Simulation summary

[DFT-HSE06] Rb2MoO4 [Pnma]: formation energy per atom = -2.10 eV atom⁻¹; vs measured: Rb2MoO4 (C2/m): formation enthalpy -1493.7 kJ/mol, or -2.2116 eV/atom
[the study of doping limits (r2SCAN, against HSE06's band edges)] BeAl2SiN4 [I-42m]: n-type dopability limit below the conduction-band minimum (CBM) = 0.21 eV, p-type pinning energy relative to the VBM = 2.48 eV